Computed values

Crystal, Space group, Case, Method, Remark, Mean biaxial stress (tension positive) [GPa]
Sr₂AlO₃H, #107, +3% biaxial (110) strain at constant perpendicular cell length, r2SCAN, -, 6.380
Sb₂S₂Se, #166, -2.25% biaxial (0001) strain at constant perpendicular cell length, rVV10, -, -2.930
BaAgGa₃, #107, biaxially strained by +2.4% in the (001) plane, optB88-vdW, -, 1.396
Se4O9, R-3, -3% biaxial strain in the (0001) plane, r2SCAN+D3(BJ), -, -4.632
tungsten triselenide, #221, biaxially strained by +2.4% in the (001) plane, r2SCAN+SOC, -, 3.714
Sn4SSeTe2, R3m, +3.6% biaxial strain in the (11-20) plane, optB88-vdW, -, 1.658
inverse perovskite Ti₃InN, -, biaxially strained by -2% in the (001) plane, rVV10, -, -1.741
η-trimanganese dinitride, -, biaxially strained by -1.5% in the (001) plane, r2SCAN, doubtful: two programs disagree under PBEsol, -4.630
Zn₃TeS₂, #24, +3% biaxial (001) strain at constant perpendicular cell length, r2SCAN, -, 4.171
AgAuSn8, C222, "+2% biaxial strain in the (100) plane, other dimensions held", PBEsol, -, 2.403
SiGeO4, Cc, -0.8% biaxial strain in the (001) plane, rigid-ion Morse (force field), doubtful, -1.653
Ag₃As₁₁, #8, biaxially strained by +2% in the (001) plane, PBEsol, doubtful: a label or description may not fit the structure that was computed, 1.413